First-principles data

Formula	Space group	Method	Computed direct gap Eg,dir with spin-orbit coupling included [eV]
tetragonal BiHfNbO6	P4_2nm, no. 102	DFT-r2SCAN	2.55
orthorhombic In2PaNbO8	Cmmm, no. 65	DFT-r2SCAN	3.06
Sr3Bi2Se6	R-3m	r2SCAN+rVV10	0.39
Cs3Cd2SnF9	P-3m1	DFT-r2SCAN	3.73
Ba2Cd2O2TeSe	P3m1	r2SCAN+rVV10	1.06
La3Ti2TaO11	Pmc21	DFT-r2SCAN	3.38
monoclinic RbTl5Br6	C2/m, no. 12	r2SCAN+rVV10	2.54
orthorhombic ZrGeTeSe3	Cmc2_1, no. 36	r2SCAN+rVV10	0.56
cubic Cs3TaTe4	I-43m, no. 217	r2SCAN+rVV10	1.64
rhombohedral Tl2CaHfO6	R3, no. 146	DFT-r2SCAN	1.52
orthorhombic BaSbO2F	Cmcm, no. 63	DFT-r2SCAN	3.29
triclinic Tl3SbS4	P-1, no. 2	r2SCAN+rVV10	1.69
trigonal BaHgSbH	P3m1, no. 156	r2SCAN+rVV10	0.07
Cs2PdI3Br	Amm2	r2SCAN+rVV10	1.19
K2GaI3	Immm	r2SCAN+rVV10	3.05
monoclinic BaLaBi2S6	P2_1/c, no. 14	r2SCAN+rVV10	1.22
trigonal CsRbTeF6	P3, no. 143	DFT-r2SCAN	5.11
CsTaCl2F4	P42/mcm	DFT-r2SCAN	4.66
tetragonal TeO2F2	P4/mmm, no. 123	r2SCAN+rVV10	2.64
cubic CsPaSe3	Pm-3m, no. 221	r2SCAN+rVV10	0.74
orthorhombic Ba3SrTe4	Cmmm, no. 65	r2SCAN+rVV10	1.65
MgZn2WO6	R3	DFT-r2SCAN	3.25
monoclinic NaTlInCl3	P2_1/m, no. 11	r2SCAN+rVV10	0.91
monoclinic Cs4ThO4	C2/m, no. 12	r2SCAN+rVV10	2.49